Simulation summary

| compound | symmetry | system | method | result |
|---|---|---|---|---|
| NaCaSnON | P6<sub>3</sub>mc, #186 | - | r2SCAN+rVV10 | formation energy -1.39 eV/atom |
| NiRh<sub>2</sub>Bi<sub>6</sub>(001) surface | Cm, #8 | spin-unpolarized | r2SCAN | surface energy 0.19 J/m2 |
| Cu2S | P43212 | element: Cu, temperature: 600, vacancies: 2 | PET-MAD corrected by r2SCAN, by classical dynamics | log10 of Cu's tracer diffusion coefficient (or its upper limit) at 600 K with 2% of its sites empty, in dynamics under a potential corrected by DFT -4.96 cm²/s; log10 of Cu's ionic conductivity (or its upper limit) at 600 K with 2% of its sites empty, in dynamics under a potential corrected by DFT 0.52 S/cm; activation energy of Cu's diffusion with 2% of its sites empty, in dynamics under a potential corrected by DFT 0.18 eV |
| RbMgSb | P4/nmm, #129 | - | r2SCAN | formation energy -0.74 eV/atom |